Ru(0001), with a quarter layer of O in hcp hollows (2×2) versus amorphous SiO2 with 4.1 OH per nm², initial uptake of tricarbonyl(trimethylenemethane)ruthenium with no inhibitor, precursor at 10 Pa
functional: transition-state theory on rev-vdW-DF2//r²SCAN+rVV10 (no better than guessing on published processes)
remark: this method missed its lab check on sticking probabilities; first steps on ideal surfaces, not a film's selectivity; one patch of a glass that a learned potential made; the reference surface relaxed to a lower form; the slab has a lower form; this approach missed its lab check on selectivity; uptake on O-covered Ru may be too high
log10 of the uptake rate on O-covered Ru over that on SiO2 (150 °C): 8.7